amorphous-phase InGaZnO4, O atom (bonded to 1 In and 3 Zn; 2.90 Å from the defect) at an O vacancy with one H 2.7 Å away (charge -1; as H on metal; the missing O was bonded to 1 In and 3 Zn; the metals nearest to the vacant site are In at 1.4 Å, Zn at 2.2 Å, Zn at 2.4 Å, Zn at 3.0 Å and In at 3.2 Å); HSE06 on r2SCAN geometries (remark: such values missed their lab check; a learned potential made the glass; metals trap two of the electrons, and in HSE06 such forms are almost never as stable as charge +1; includes a lasting rearrangement of the glass); ¹⁷O quadrupole coupling C_Q (eQV_zz/h): 1.16 MHz
amorphous mixed oxide of indium, gallium and zinc in the atomic proportions 2:1:2, O atom (bonded to 2 In and 2 Zn; to 2 In, 1 Ga and 1 Zn without the defect; 2.41 Å from the defect) at an O vacancy (charge 0; the missing O was bonded to 1 In and 3 Zn; nearest metals Zn at 1.5 Å, In at 1.9 Å, Zn at 2.3 Å, Zn at 2.5 Å and Zn at 3.7 Å); HSE06 on r2SCAN geometries (remark: such values missed their lab check; a learned potential made the glass); ¹⁷O quadrupole coupling C_Q (eQV_zz/h): 4.61 MHz
amorphous In-Ga-O with In:Ga = 1:1, O atom (bonded to 1 In and 2 Ga; 2.69 Å from the defect) at an O vacancy with one H 3.2 Å away (charge -1; as H on metal; the missing O was bonded to 3 In and 1 Ga; the metals nearest to the vacant site are Ga at 1.7 Å, In at 1.8 Å, In at 2.5 Å, Ga at 3.6 Å and Ga at 3.7 Å); r2SCAN meta-GGA (remark: such values missed their lab check; a learned potential made the glass; metals trap two of the electrons, and in HSE06 such forms are almost never as stable as charge +1); ¹⁷O quadrupole coupling C_Q (eQV_zz/h): 4.03 MHz; asymmetry parameter η of the electric field gradient tensor: 0.27
amorphous mixed oxide of indium, gallium and zinc in the atomic proportions 1:2:1, O atom (bonded to 2 In and 2 Ga; 3.77 Å from the defect) at interstitial H (charge -1; as a hydroxyl; nearest metals Zn at 2.3 Å, Zn at 2.4 Å, Zn at 2.6 Å, Ga at 2.8 Å and Ga at 3.5 Å); r2SCAN meta-GGA (remark: such values missed their lab check; a learned potential made the glass; metals trap two of the electrons, and in HSE06 such forms are almost never as stable as charge +1; includes a lasting rearrangement of the glass); ¹⁷O quadrupole coupling C_Q (eQV_zz/h): 2.81 MHz; asymmetry parameter η of the electric field gradient tensor: 0.72
amorphous mixed oxide of indium, gallium and zinc in the atomic proportions 4:2:3, O atom (bonded to 1 In, 1 Ga and 1 Zn; 3.27 Å from the defect) at an O vacancy holding one H (charge -1; as H on metal; the missing O was bonded to 1 In, 1 Ga and 2 Zn; nearest metals Ga at 1.7 Å, Zn at 1.9 Å, Zn at 1.9 Å, In at 2.6 Å and Ga at 3.2 Å); LAK on r2SCAN geometries (remark: such values missed their lab check; a learned potential made the glass; metals trap two of the electrons, and in HSE06 such forms are almost never as stable as charge +1); ¹⁷O quadrupole coupling C_Q (eQV_zz/h): 4.09 MHz
amorphous In-Ga-O with In:Ga = 3:1, O atom (bonded to 4 In; 2.87 Å from the defect) at interstitial H (charge -1; as H on metal; nearest metals In at 1.7 Å, In at 2.1 Å, In at 2.9 Å, Ga at 3.0 Å and In at 3.6 Å); HSE06 on r2SCAN geometries (remark: such values missed their lab check; a learned potential made the glass; usually not the lowest form at this charge; includes a lasting rearrangement of the glass; the sign means little, as η is near 1); ¹⁷O quadrupole coupling C_Q (eQV_zz/h): -1.75 MHz
amorphous In-Ga-O with In:Ga = 1:2, O atom (bonded to 1 In and 2 Ga; 2.38 Å from the defect) at an O vacancy (charge +2; the missing O was bonded to 3 Ga; nearest metals Ga at 1.9 Å, Ga at 2.1 Å, Ga at 2.4 Å, Ga at 3.1 Å and In at 3.3 Å); r2SCAN meta-GGA (remark: such values missed their lab check; a learned potential made the glass); ¹⁷O quadrupole coupling C_Q (eQV_zz/h): 4.18 MHz; asymmetry parameter η of the electric field gradient tensor: 0.75
amorphous In-Ga oxide (In:Ga = 1:5), O atom (of a hydroxyl; neighbours Ga at 1.95 Å (which has 4 O), In at 2.23 Å (6 O); H at 0.982 Å; 0.98 Å from the defect) at an O vacancy holding two H (charge +2; as one H on metal and a hydroxyl; the missing O was bonded to 1 In and 2 Ga; nearest metals Ga at 1.8 Å, Ga at 1.9 Å, In at 2.3 Å, Ga at 3.1 Å and Ga at 3.3 Å); LAK on r2SCAN geometries (remark: such values missed their lab check; a learned potential made the glass; the sign means little, as η is near 1); ¹⁷O quadrupole coupling C_Q (eQV_zz/h): 5.52 MHz; asymmetry parameter η of the electric field gradient tensor: 0.97
amorphous-phase In2O3, O atom (bonded to 4 In; 2.75 Å from the defect) at interstitial H (charge -1; as H on metal; nearest metals In at 1.9 Å, In at 2.1 Å, In at 2.9 Å, In at 3.3 Å and In at 3.4 Å); HSE06 on r2SCAN geometries (remark: such values missed their lab check; a learned potential made the glass; usually not the lowest form at this charge); ¹⁷O quadrupole coupling C_Q (eQV_zz/h): 2.04 MHz
amorphous mixed oxide of indium, gallium and zinc in the atomic proportions 10:1:1, O atom (bonded to 2 In and 1 Ga; 3.69 Å from the defect) at an O vacancy (charge +2; the missing O was bonded to 2 In and 1 Ga; nearest metals Ga at 2.1 Å, In at 2.4 Å, In at 2.4 Å, Zn at 2.9 Å and In at 3.5 Å); LAK on r2SCAN geometries (remark: such values missed their lab check; a learned potential made the glass); ¹⁷O quadrupole coupling C_Q (eQV_zz/h): 5.44 MHz
amorphous mixed oxide of indium, gallium and zinc in the atomic proportions 2:1:3, O atom (bonded to 2 In and 2 Zn; 3.91 Å from the defect) at interstitial H (charge -1; as a hydroxyl; nearest metals Zn at 2.2 Å, In at 2.4 Å, In at 2.6 Å, Zn at 2.7 Å and Zn at 2.8 Å); LAK on r2SCAN geometries (remark: such values missed their lab check; a learned potential made the glass; it may ionize in a larger cell; metals trap two of the electrons, and in HSE06 such forms are almost never as stable as charge +1); ¹⁷O quadrupole coupling C_Q (eQV_zz/h): 2.49 MHz
amorphous In-Zn-O with In:Zn = 2:1, O atom (neighbours In at 2.04 Å (which has 6 O), In at 2.08 Å (5 O), In at 2.23 Å (3 O); 2.43 Å from the defect) at an O vacancy with one H 2.8 Å away (charge -1; as H on metal; the missing O was bonded to 3 In; the metals nearest to the vacant site are In at 1.4 Å, Zn at 2.0 Å, Zn at 2.4 Å, In at 2.5 Å and Zn at 3.2 Å); LAK on r2SCAN geometries (remark: such values missed their lab check; a learned potential made the glass; the structure isn't a minimum in HSE06; it may ionize in a larger cell; metals trap two of the electrons, and in HSE06 such forms are almost never as stable as charge +1); ¹⁷O quadrupole coupling C_Q (eQV_zz/h): 3.58 MHz; asymmetry parameter η of the electric field gradient tensor: 0.19
amorphous mixed oxide of indium, gallium and zinc in the atomic proportions 3:1:1, O atom (bonded to 3 In and 1 Zn; 2.71 Å from the defect) at an O vacancy (charge 0; the missing O was bonded to 4 In; nearest metals In at 1.9 Å, In at 2.3 Å, In at 2.6 Å, In at 2.6 Å and In at 2.8 Å); LAK on r2SCAN geometries (remark: such values missed their lab check; a learned potential made the glass; it may ionize in a larger cell); ¹⁷O quadrupole coupling C_Q (eQV_zz/h): 2.61 MHz
amorphous In-Ga-O with In:Ga = 2:1, O atom (bonded to 3 In and 1 Ga at 1.86 to 2.31 Å), pristine, quenched model 8; r2SCAN meta-GGA (remark: such values missed their lab check; a learned potential made the glass); ¹⁷O quadrupole coupling C_Q (eQV_zz/h): -2.61 MHz; asymmetry parameter η of the electric field gradient tensor: 0.49
amorphous Ga-Zn-O with Ga:Zn = 1:1, O atom (bonded to 2 Ga and 1 Zn; 3.10 Å from the defect) at an O vacancy holding one H (charge +1; as H on metal; the missing O was bonded to 1 Ga and 2 Zn; nearest metals Zn at 2.0 Å, Ga at 2.1 Å, Zn at 2.3 Å, Ga at 2.9 Å and Ga at 3.2 Å); LAK on r2SCAN geometries (remark: such values missed their lab check; a learned potential made the glass); ¹⁷O quadrupole coupling C_Q (eQV_zz/h): 5.02 MHz
amorphous Ga-Zn-O with Ga:Zn = 5:1, O atom (bonded to 2 Ga and 1 Zn at 1.80 to 2.07 Å), pristine, quenched model 4; r2SCAN meta-GGA (remark: such values missed their lab check; a learned potential made the glass); ¹⁷O quadrupole coupling C_Q (eQV_zz/h): -4.02 MHz; asymmetry parameter η of the electric field gradient tensor: 0.88